Computed values

Within r²SCAN, the asymmetric 22.6° grain boundary (13 -11 3)/(7 13 -9) (Σ13) in fluorite NiSi2 (remark: not checked against measurements) is found to have a grain boundary energy of 1 J/m^2.
Within PBEsol, the Σ51 [1-10](551) symmetrical tilt grain boundary in face-centered cubic rhodium (remark: the same calculation in r2SCAN missed its lab check) is found to have a grain boundary energy of 1.466 J/m^2.
the Σ33(441)[1-10] symmetric tilt boundary in a bcc W bicrystal was studied in PBEsol (remark: the same calculation in r2SCAN missed its lab check), where its grain boundary energy equals 2.496 J/m^2.
Within RPBE, a Σ19 symmetric tilt boundary with boundary plane (331) and tilt axis [1-10] in CsCl-type NiAl (remark: not checked against measurements; a lower structure may exist) is found to have a grain boundary energy of 1.130 J/m^2.